crystal  system  theory  remark  theoretical band gap E_g (counting any defect levels) [eV]
AlN with dual cation substitution by Zn (16.7%) and Ti (16.7%) in the layered-hexagonal (h-BN-type) phase, layers held planar  clamped to the wurtzite phase's (0001) plane at +2% biaxial strain, one quasi-random Al32Zn8Ti8N48 cell  r2SCAN+rVV10  the same calculation in HSE06 missed its lab check  0.4